[ωB97X-D3(BJ)] RhCl₃ + N₂O → RhOCl₃ + N₂ (O transfer, gas phase) (remark: a ground state's spin is unsure): entropy change from separated reactants to the transition state on the singlet potential energy surface at 298 K and 1 bar = -131.3 J/(mol K), zero-point energy of the singlet transition state relative to the separated reactants = -5.6 kJ/mol
[ωB97X-D3(BJ)] protonolysis reaction Ga(C₂H₅)₃(g) + CH₃OH(g) → Ga(C₂H₅)₂(CH₃O)(g) + C₂H₆(g): entropy change from separated reactants to the transition state on the singlet potential energy surface at 298 K and 1 bar = -170.6 J/(mol K), zero-point energy of the singlet transition state relative to the separated reactants = -2.8 kJ/mol
[ωB97X-D3(BJ)] gas-phase abstraction Al(CH3CH(CH3)O)(CH3)2 + CH3 → Al(CH3CH(CH3)O)(CH2)(CH3) + CH4: activation entropy at 298 K and 1 bar relative to the separated reactants on the doublet surface = -144.3 J/(mol K), ΔE_ZPE (doublet TS minus separated reactants) = -1.3 kJ/mol
[ωB97X-D3(BJ)] protonolysis reaction SiH₂I₂(g) + N₂H₄(g) → SiHI₂NHNH₂(g) + H₂(g): entropy change from separated reactants to the transition state on the singlet potential energy surface at 298 K and 1 bar = -164.1 J/(mol K), zero-point energy of the singlet transition state relative to the separated reactants = -7.8 kJ/mol
[ωB97X-D3(BJ)] protonolysis reaction SiHCl₃(g) + H₂O₂(g) → SiCl₃OOH(g) + H₂(g): entropy change from separated reactants to the transition state on the singlet potential energy surface at 298 K and 1 bar = -161.0 J/(mol K), zero-point energy of the singlet transition state relative to the separated reactants = -7.2 kJ/mol
[ωB97X-D3(BJ)] gas-phase reaction Si(CH3)3(OCH3) + cyclo[CH2SiH2CH2SiH2] → Si(CH3)3(CH2SiH2CH2SiH2OCH3), second reactant: a molecular model of a carbosilane ring of two Si; surface modeled: a low-k organosilicate: entropy change from separated reactants to the transition state on the singlet potential energy surface at 298 K and 1 bar = -204.9 J/(mol K), zero-point energy of the singlet transition state relative to the separated reactants = 10.6 kJ/mol
[ωB97X-D3(BJ)] gas-phase silyl group transfer between ZrF₄ and Si₂H₆ producing Zr(SiH₃)F₃ and SiH₃F: entropy change from separated reactants to the transition state on the singlet potential energy surface at 298 K and 1 bar = -152.6 J/(mol K), zero-point energy of the singlet transition state relative to the separated reactants = 6.0 kJ/mol
[ωB97X-D3(BJ)] gas-phase abstraction Ti(N(CH3)2)4 + H → Ti(CH3NCH2)(N(CH3)2)3 + H2: activation entropy at 298 K and 1 bar relative to the separated reactants on the doublet surface = -86.5 J/(mol K), ΔE_ZPE (doublet TS minus separated reactants) = -5.5 kJ/mol
[ωB97X-D3(BJ)] exchange reaction SiH₂Cl₂(g) + Al(C₂H₅)₃(g) → SiHCl₂CH₂CH₃(g) + AlH(C₂H₅)₂(g): entropy change from separated reactants to the transition state on the singlet potential energy surface at 298 K and 1 bar = -202.3 J/(mol K), zero-point energy of the singlet transition state relative to the separated reactants = 12.3 kJ/mol
[ωB97X-D3(BJ)] the gas-phase silylation SiH2Cl2 + Si2Cl6 → SiH2ClSiCl3 + SiCl4: entropy change from separated reactants to the transition state on the singlet potential energy surface at 298 K and 1 bar = -182.8 J/(mol K), zero-point energy of the singlet transition state relative to the separated reactants = 2.3 kJ/mol
[ωB97X-D3(BJ)] insertion reaction WF₆ + SiCl₂ → W(SiCl₂F)F₅ in the gas phase: entropy change from separated reactants to the transition state on the singlet potential energy surface at 298 K and 1 bar = -147.5 J/(mol K), zero-point energy of the singlet transition state relative to the separated reactants = 2.2 kJ/mol
[ωB97X-D3(BJ)] gas-phase abstraction Cu(iPr-amd) + H → Cu(CH3CH(CH3)NC(CH2)NCH(CH3)CH3) + H2, iPr-amd: N,N'-diisopropylacetamidinate: activation entropy at 298 K and 1 bar relative to the separated reactants on the doublet surface = -99.4 J/(mol K), ΔE_ZPE (doublet TS minus separated reactants) = -6.5 kJ/mol
[ωB97X-D3(BJ)] exchange reaction In(CH₃)₃(g) + SiH₂I₂(g) → In(CH₃)₂I(g) + SiH₂ICH₃(g): entropy change from separated reactants to the transition state on the singlet potential energy surface at 298 K and 1 bar = -195.1 J/(mol K), zero-point energy of the singlet transition state relative to the separated reactants = 7.9 kJ/mol
[ωB97X-D3(BJ)] the gas-phase protolysis Si(CH3)3(N(CH3)2) + HCOOH → Si(CH3)3(OCHO) + HN(CH3)2: entropy change from separated reactants to the transition state on the singlet potential energy surface at 298 K and 1 bar = -196.2 J/(mol K), zero-point energy of the singlet transition state relative to the separated reactants = 13.0 kJ/mol
[ωB97X-D3(BJ)] AlH(CH₃)₂ + NH₂ → AlH(CH₂)(CH₃) + NH₃ (abstraction, gas phase): activation entropy at 298 K and 1 bar relative to the separated reactants on the doublet surface = -157.9 J/(mol K), ΔE_ZPE (doublet TS minus separated reactants) = 4.7 kJ/mol
[ωB97X-D3(BJ)] gas-phase oxidative addition Ru(CH3)Cp(CO) + SiH2Cl2 → Ru(SiH2Cl)(CH3)CpCl(CO): entropy change from separated reactants to the transition state on the singlet potential energy surface at 298 K and 1 bar = -202.2 J/(mol K), zero-point energy of the singlet transition state relative to the separated reactants = 9.6 kJ/mol
[ωB97X-D3(BJ)] protonolysis reaction RhCl₃(g) + HCOOH(g) → Rh(HCOO)Cl₂(g) + HCl(g) (remark: a ground state's spin is unsure): ΔS_act at 298 K and 1 bar (triplet PES, separated reactants as reference) = -157.3 J/(mol K), ZPE correction to ΔH‡ (triplet surface, relative to separated reactants) = -7.8 kJ/mol
[ωB97X-D3(BJ)] the gas-phase reaction Mo(cyclo[CH2CHCHCHCHCHCH])(CO)2 + HOSiH2OSiH2OH → MoH(cyclo[CH2CHCHCHCHCHCH])(OSiH2OSiH2OH)(CO)2, second reactant: a molecular model of a pair of neighbouring silanols; surface modeled: silica: entropy change from separated reactants to the transition state on the singlet potential energy surface at 298 K and 1 bar = -209.1 J/(mol K), zero-point energy of the singlet transition state relative to the separated reactants = -6.0 kJ/mol
[ωB97X-D3(BJ)] gas-phase silylation Ru(C2H5)Cp(CO)2 + SiH4 → Ru(C2H5)(SiH3)(CO)2 + CpH: entropy change from separated reactants to the transition state on the singlet potential energy surface at 298 K and 1 bar = -153.2 J/(mol K), zero-point energy of the singlet transition state relative to the separated reactants = 1.1 kJ/mol
[ωB97X-D3(BJ)] the gas-phase reaction Ru(chd)(CO)2 + cyclo[NHSiH2NHSiH2] → RuH(cyclo[NSiH2NHSiH2])(chd)(CO)2, second reactant: a molecular model of a silazane ring of two Si; surface modeled: silicon nitride; chd: 1,3-cyclohexadiene (remark: a structure keeps a stray imaginary mode): entropy change from separated reactants to the transition state on the singlet potential energy surface at 298 K and 1 bar = -175.3 J/(mol K), zero-point energy of the singlet transition state relative to the separated reactants = -7.6 kJ/mol
[ωB97X-D3(BJ)] gas-phase reaction Ru(C2H5)Cp(CO) + Si(OH)2(OSiH3)2 → RuH(OSi(OH)(OSiH3)2)(C2H5)Cp(CO), second reactant: a molecular model of a geminal silanol; surface modeled: silica: entropy change from separated reactants to the transition state on the singlet potential energy surface at 298 K and 1 bar = -209.9 J/(mol K), zero-point energy of the singlet transition state relative to the separated reactants = -2.2 kJ/mol
[ωB97X-D3(BJ)] protonolysis reaction ZrF₄(g) + N₂H₄(g) → Zr(NH₂NH)F₃(g) + HF(g): entropy change from separated reactants to the transition state on the singlet potential energy surface at 298 K and 1 bar = -148.4 J/(mol K), zero-point energy of the singlet transition state relative to the separated reactants = 0.8 kJ/mol
[ωB97X-D3(BJ)] gas-phase reaction between MoO₂Br₂ and N₂H₄ yielding the addition product MoO(NH₂NH)(OH)Br₂: entropy change from separated reactants to the transition state on the singlet potential energy surface at 298 K and 1 bar = -180.8 J/(mol K), zero-point energy of the singlet transition state relative to the separated reactants = -4.3 kJ/mol
[ωB97X-D3(BJ)] gas-phase reaction Ti(N(CH3)2)4 + cyclo[CH2SiH2CH2SiH2] → Ti(CH2SiH2CH2SiH2N(CH3)2)(N(CH3)2)3, second reactant: a molecular model of a carbosilane ring of two Si; surface modeled: a low-k organosilicate (remark: another of the model's groups binds in the highest saddle, which may lie too low): entropy change from separated reactants to the transition state on the singlet potential energy surface at 298 K and 1 bar = -234.9 J/(mol K), zero-point energy of the singlet transition state relative to the separated reactants = 15.7 kJ/mol